First-principles data

C₄Ta₃Ti (Pm-3m), isolated Cd solute atom by r²SCAN -> solution energy of Cd on the Ti site 4.05 eV, enthalpy of solution of Cd substituting for Ti at the solubility limit 4.05 eV, misfit volume of substitutional cadmium on the titanium sublattice 5.7 Å3